| compound | space group | system | method | remark | γ$_{surf}$ [J/m2] |
|---|---|---|---|---|---|
| SrIr4Ga2Ge4 | I-42m | (001) surface, 4.5 Å film | HISS | doubtful: it includes the strain energy of another functional's geometry | 1.87 |
| hexagonal Ba$_{2}$AuCuAs$_{2}$ (11$\bar{2}$0) | P$\bar{6}$m2, #187 | 4.4 Å thin film | PET-MAD-S 1.6 (machine-learned potential) | - | 0.65 |
| trigonal GaBNP (11$\bar{2}$0) | P3m1, #156 | 9.5 Å thin film | r2SCAN+D4 | doubtful: it includes the strain energy of another functional's geometry | 1.30 |
| orthorhombic VCoGe (010) | Pnma, #62 | 7.3 Å thin film | hybrid DFT (HSE06) | doubtful: it includes the strain energy of another functional's geometry | 2.48 |
| hexagonal Zr$_{2}$Se (11$\bar{2}$0) | P6$_{3}$/mmc, #194 | 3.5 Å thin film | DFT-PBEsol | - | 1.52 |
| Co2PdNi | P-6m2 | (11-20) surface, 6.4 Å film | DFT-PBEsol | - | 2.34 |
| hexagonal TiCoGe (10$\bar{1}$0) | P6$_{3}$mc, #186 | 3.4 Å thin film | PET-OMat-S (machine-learned potential) | - | 2.07 |
| tetragonal ordered Mg$_{0.2}$Hg$_{0.8}$Se (100) | I$\bar{4}$m2, #119 | 6.5 Å thin film | BEEF-vdW | doubtful: it includes the strain energy of another functional's geometry | 0.26 |
| tetragonal Mg$_{3}$AgCu$_{2}$ (110) | P4/mmm, #123 | 6.6 Å thin film | r2SCAN+SOC | doubtful: it includes the strain energy of another functional's geometry | 1.06 |
| tetragonal ordered In$_{0.4}$Ga$_{0.4}$Al$_{0.2}$As (100) | I$\bar{4}$m2, #119 | 4.1 Å thin film | PET-OMAD-S (machine-learned potential) | - | 0.53 |
| CsGaH4 | Pnma | (100) surface, 4.9 Å film | DFT (r2SCAN) | doubtful: the cells may differ in a second way, such as a distortion that only some of them made, so their differences needn't come from the stated change | 0.12 |
| tetragonal Sc$_{5}$Co$_{4}$Pd (110) | P4/mmm, #123 | 8.7 Å thin film | vdW-DF2 | doubtful: it includes the strain energy of another functional's geometry | 1.47 |
| PtPd2Te3Se3 | P3m1 | (11-20) surface, 3.9 Å film | PET-OMat-S (machine-learned potential) | - | 0.37 |
| orthorhombic K$_{3}$F$_{2}$Br (100) | Immm, #71 | 8.5 Å thin film | DFT (r2SCAN) | - | 0.31 |
| CuAlGe | F-43m | (110) surface, 4.1 Å film | DFT (r2SCAN) | - | 1.02 |
| tetragonal SrRu$_{2}$SiP (100) | I4mm, #107 | 8.2 Å thin film | DFT-PBEsol | - | 1.93 |